Computed values

We ran DFT (PBEsol) on RuFe₂Pt (space group P4/mmm) (+1% biaxial strain in the (001) plane) and found that its magnetization M is 0.00 μB/atom.